Calculated properties

| Formula | Space group | Case | Functional | Remark | Result | lab value |
|---|---|---|---|---|---|---|
| Li4Ni | I4/mmm | - | DFT-LDA | doubtful: it includes the strain energy of another functional's geometry | formation energy from the elements 0.12 eV per atom | - |
| BaCa4SeSrTe5 | C2/m | SL with (m, n) = (2, 2) | r2SCAN meta-GGA | - | calculated band gap Eg 1.95 eV | - |
| BiCsS2 | R3m | - | HSE06 hybrid DFT | - | lattice constant a 4.167 angstrom; length of lattice vector c 24.40 angstrom; D_calc 5.512 g/cc; mean nearest-neighbor separation 3.006 angstrom; average distance between Bi and its 6 nearest neighbours 2.856 angstrom | - |
| rutile NbO2 | P42/mnm | - | SCAN+rVV10 | - | calculated band gap Eg 0.00 eV | NbO2 (I41/a): band gap 0.88 eV |
| Gd4BiSbO4 | Pmmn | 2 + 2 superlattice | r2SCAN meta-GGA | - | density of states within about 0.4 eV of the Fermi energy 0.126 states/eV per atom; DOS spin polarization near EF -3.31 %; polycrystalline shear modulus in the Voigt-Reuss-Hill approximation 35.01 GPa; E_Hill 90.78 GPa; max. atomic spin moment ms 6.911 μ_B; Poisson's ratio from the Hill-averaged bulk and shear moduli 0.297 | - |
| Ag2CdGaInZn | Pm | SL with (m, n) = (2, 2) | r2SCAN+SOC | doubtful: it includes the strain energy of another functional's geometry | formation energy from the elements 0.04 eV per atom | - |
| HfP2Rh2 | P-3m1 | - | r2SCAN meta-GGA | - | formation energy from the elements -1.06 eV per atom | - |
| ZrTiPt2Si4 | C2/m | 2 + 2 superlattice | r2SCAN+SOC | - | atomic volume 15.9 Å3/atom | - |
| GeMg2O6Si | Amm2 | SL with (m, n) = (2, 2) | rigid-ion Morse (force field) | - | polycrystalline shear modulus in the Voigt-Reuss-Hill approximation 70.39 GPa; E_Hill 189.4 GPa; Poisson's ratio from the Hill-averaged bulk and shear moduli 0.345; polycrystalline longitudinal sound velocity 8.132 km s⁻¹; vt (polycrystal) 3.954 km s⁻¹; elastic-constant Debye temperature TD 634.7 K | - |
| BiOSbSr4 | I4mm | - | vdW-DF-cx | - | effective mass of electrons 0.21 m_0 | - |
| AlPd3 | Pm-3m | - | r2SCAN meta-GGA | - | atomic volume 14.5 Å3/atom | - |
| AsBa4PSb2Sn2 | P-1 | SL with (m, n) = (2, 2) | r2SCAN meta-GGA | - | atomic volume 38.8 Å3/atom | - |
| Fe4Mn2SiSn | P4/mmm | SL with (m, n) = (1, 1) | WC | - | magnetic moment 0.77 μB per atom | - |
| ordered Pt3Al0.5Ga0.5 | Fm-3m | SL with (m, n) = (1, 1) | PET-MAD-S 1.6 (machine-learned potential) | - | formation energy from the elements -0.59 eV per atom | - |
| BLiS2 | I-42d | - | DFT-LDA | - | absorption edge at α = 10 μm⁻¹ 4.290 eV; reflectance (589 nm) 20.20 %; n(589 nm) 2.633; extinction coefficient at 589 nm 0.000; n(193 nm) 2.936; extinction coefficient at 193 nm 2.215 | - |
| GePt2Y | P63/mmc | - | SCAN+rVV10 | doubtful: it includes the strain energy of another functional's geometry | formation energy from the elements -1.18 eV per atom | - |
| SrMg2AsP | Cmmm | 1 + 1 superlattice | r2SCAN meta-GGA | doubtful | hole effective mass (harmonic mean over directions) 0.507 m_0 | - |
| CoNbSi | Pnma | - | r2SCAN meta-GGA | - | D_calc 7.559 g/cc; mean nearest-neighbor separation 2.388 angstrom; lattice constant a 6.213 angstrom; lattice parameter b 3.637 angstrom; length of lattice vector c 6.996 angstrom; average distance between Si and its 9 nearest neighbours 2.485 angstrom | - |
| C3Hf2Y | P-3m1 | - | PET-OMat-S (machine-learned potential) | - | polycrystalline shear modulus in the Voigt-Reuss-Hill approximation 122.4 GPa; E_Hill 301.8 GPa; c11 341.0 GPa; c12 106.9 GPa; c13 111.5 GPa; c33 354.2 GPa | - |
| UBiTe | P4/nmm | - | PBEsol+SOC | - | density of states within about 0.4 eV of the Fermi energy 1.939 states/eV per atom; max. atomic spin moment ms 2.068 μ_B; largest magnitude of the atomic orbital moment μL 2.879 μ_B | - |
| BaSe2Sr2Te | Cc | - | GGA-PBEsol | - | atomic volume 33.7 Å3/atom | - |
| La2Y2GePTe2 | Cmmm | 3 + 3 superlattice | GGA-PBEsol | - | density of states within about 0.4 eV of the Fermi energy 0.353 states/eV per atom | - |
| InScTe2 | P-3m1 | SL with (m, n) = (3, 3) | r2SCAN meta-GGA | - | calculated band gap Eg 0.00 eV | - |
| BSe | - | nanosheet | r2SCAN+rVV10 | - | calculated minimum direct band gap 3.592 eV | - |